Simulation summary

Crystal	Space group	System	Theory	Remark	Result
HfRhSi	-	(100)-oriented film, about 13 Å thick, with Nb for the outermost Hf	MS-PBEl	-	net magnetic moment μ 0.1 μ_B/atom
Sn2GeSiO8	P2/m	-	PBEsol	-	directionally averaged hole effective mass (harmonic mean) 1.378 m₀; Hill shear modulus 115.3 GPa; E_VRH 295.4 GPa; ω_max(Γ) of the simulation cell 835.2 1/cm; Poisson's ratio νH in the Hill approximation 0.281; polycrystalline P-wave velocity 7.794 km s⁻¹
Y6AsP4Bi	C2/m	-	PET-OMAD-S (machine-learned potential)	-	E_f -1.5 eV per atom
LaAu2Zn2	I4/mmm	neutral La vacancy, 25-atom cell	HSE06	-	near-Fermi-level density of states (DOS, window half-width ≈ 0.4 eV) 0.466 states/eV per atom
PtPdV6Si3Ge	Pm	-	MS-PBEl	doubtful: it includes the strain energy of another functional's geometry	mixing energy relative to PtPdV6Si4 and PtPdV6Ge4 in the Pm structure 4.481 meV per atom
YScCu	-	(110)-oriented film, about 12 Å thick (on the ordered crystal's own axes), with Zn for the outermost Cu	HSE06	-	calculated E_gap 0.0 eV
Sc2RhGa8	Cmmm	neutral Ga vacancy (site 2 of 3), 33-atom cell	r2SCAN-L	-	near-Fermi-level density of states (DOS, window half-width ≈ 0.4 eV) 0.347 states/eV per atom
Cu3Au-type NbIr3	-	substitutional Cu on the Nb site, 1 in 8	HSE06	-	near-Fermi-level density of states (DOS, window half-width ≈ 0.4 eV) 0.375 states/eV per atom
Ca2Ga3Al	Cm	(010) surface, 4.5 Å film	PBEsol	-	vacuum work function 3.8 eV
(010)-oriented In2SnTeO8 surface	Cmmm	3.5 Å film	LDA	-	calculated E_gap 0.9 eV
SrRuFeO6	P312	substitutional Mn on the Fe site, 1 in 6	OFR2	doubtful: the moment doesn't fit the electron count, so bands are partly filled on this k-mesh	total spin magnetic moment of the cell 26.15 μB; max. atomic spin moment ms 2.556 μB
In8TeS2Se5	Pm	-	rVV10	-	E_f -0.5 eV per atom
NbPtSi	Pnma	(001) surface, 3.7 Å film	r2SCAN+rVV10	-	near-Fermi-level density of states (DOS, window half-width ≈ 0.2 eV) 0.670 states/eV per atom
AgCu2Al5	Cm	neutral Cu vacancy (next to 7 Al and 5 Cu), 24-atom cell	r2SCAN	-	near-Fermi-level density of states (DOS, window half-width ≈ 0.4 eV) 0.294 states/eV per atom
(10-10)-oriented HfPtAl surface	P-62m	12.3 Å film	vdW-DF2	-	near-Fermi-level density of states (DOS, window half-width ≈ 0.2 eV) 0.547 states/eV per atom
Be3ZnTeS3	R3m	-	PBEsol	-	polycrystalline P-wave velocity 6.138 km s⁻¹; speed of sound (shear waves, polycrystal) 3.536 km s⁻¹; Debye temperature from elastic wave velocities 452.3 K